Calculated properties

1. clean GaAs(110), surface As atom (bonded to 3 Ga, and to Sn of the adsorbate; 0.4 Å below the adsorbate-free surface's top heavy atom) beside intact adsorbed Sn(NMe2)4, adsorbate coverage of 0.74 per nm²: r²SCAN ΔSCF on r²SCAN+rVV10 geometries (remark: its lab check passed, but had no case like this; partly dissociated, with a bond stretched by over 18%) EB(As 3d5/2) − EB(substrate As 3d5/2) -0.07 eV, As 3d5/2 CLS in the initial-state approximation, relative to the substrate peak -0.14 eV, final-state contribution to the As 3d5/2 core-level shift relative to the substrate peak 0.07 eV